Formula & Case & Functional & Remark & Harmonic-oscillator adsorption free energy at 10 Pa, 200 °C [eV] & Harmonic-oscillator adsorption free energy at 10 Pa, 300 °C [eV] & Harmonic-oscillator adsorption free energy at 10 Pa, 400 °C [eV] \\
\hline
CH$_{3}$CH$_{2}$CH$_{3}$ surface species on a Ni$_{2}$Al$_{3}$(10-11) slab with aluminum termination & - & optB88-vdW//rev-vdW-DF2 & the same calculation in rev-vdW-DF2 missed its lab check on binding energies & 0.67 & 0.88 & 1.08 \\
Al(CH$_{3}$)F$_{2}$* on Rh(100) & - & RPBE//rev-vdW-DF2 & the same calculation in rev-vdW-DF2 missed its lab check on binding energies; some starts fell apart, so it may be short-lived & 0.76 & 1.01 & 1.25 \\
AlH(CH$_{3}$)I on the Al/Cu-terminated η2-CuAl(001) surface, with a the longest and b the shortest cell axis & - & rev-vdW-DF2 & this method missed its lab check on binding energies & -0.81 & -0.53 & -0.26 \\
Ir(MeCp)(chd) adsorbed on Ir(100) & chd: 1,3-cyclohexadiene & optB88-vdW//rev-vdW-DF2 & the same calculation in rev-vdW-DF2 missed its lab check on binding energies; an adsorbate's ring lies on the surface, and has nearly left its metal & -2.99 & -2.67 & -2.35 \\
Hacac adsorbed on Ni/Si-terminated NiSi(010) (axes b < a < c) & Hacac: acetylacetone (enol) & optB88-vdW//rev-vdW-DF2 & the same calculation in rev-vdW-DF2 missed its lab check on binding energies & -0.72 & -0.40 & -0.09 \\
acetylacetonate complex Al(acac)I2 adsorbed on the Al-terminated (100) surface of NiAl & acac: acetylacetonate & RPBE//rev-vdW-DF2 & the same calculation in rev-vdW-DF2 missed its lab check on binding energies & -0.21 & 0.11 & 0.42 \\
Al(acac)(CH$_{3}$)$_{2}$* on Al/Ru-terminated RuAl(110) & acac: acetylacetonate & optB88-vdW//rev-vdW-DF2 & the same calculation in rev-vdW-DF2 missed its lab check on binding energies & -0.69 & -0.35 & -0.02 \\